Simulation summary

* Ca8Fe5Al3O20 in Pm: r2SCAN+U maximum local magnetic moment 3.88 μB, J_s 0.00 T, min(E_non-FM) − E_FM -208 meV per magnetic atom